Q: What does r²SCAN+rVV10 give for wurtzite Al0.75Sc0.25N with Si on 6.25% of the cation sites and compensating vacancies on 2.08% of the cation sites ((0001) film at +1% biaxial strain, one quasi-random Al32Sc12Si3N48 cell) (remark: the same calculation in HSE06 missed its lab check)?
A: The calculated energy band gap (counting any defect levels) is 3.09 eV.

Task: estimate the HSE06 on r²SCAN+rVV10 geometries result for tetragonal (P42/nmc) HfO2 with Sc on 6.25% of the cation sites and compensating vacancies on 1.56% of the O sites (clamped to the polar phase's (111) plane at +2% biaxial strain, in its own lowest orientation, one quasi-random Hf30Sc2O63 cell) (remark: not checked against measurements; the tetragonal cell is distorted, and is tetragonal only on average).
Answer: calculated energy band gap (counting any defect levels) 5.67 eV